First-principles data

| formula | space group | functional | electron effective mass m_n* (density of states) [mₑ] | N_c at 300 K [per cm³] | energy distance from the lowest conduction band to the next [eV] | hole effective mass [mₑ] | m_dh* [mₑ] | effective valence band density of states (300 K) [per cm³] |
|---|---|---|---|---|---|---|---|---|
| KAg2YBr6 | R3 | r2SCAN+rVV10 | 0.37 | 5.7e+18 | 0.89 | 1.3 | 6.4 | 4e+20 |
| RbLuTe2 | P63/mmc | r2SCAN+rVV10 | 1.3 | 3.6e+19 | 0.17 | 0.58 | 1.8 | 6.2e+19 |
| BrClI₂Rb₄ | P2/m, #10 | r2SCAN+rVV10 | 0.37 | 5.8e+18 | 0.82 | 3.8 | 5.2 | 3e+20 |
| AgAsCsNa | P2₁/m, #11 | r2SCAN+rVV10 | 0.44 | 7.3e+18 | 0.09 | 2.0 | 2.9 | 1.2e+20 |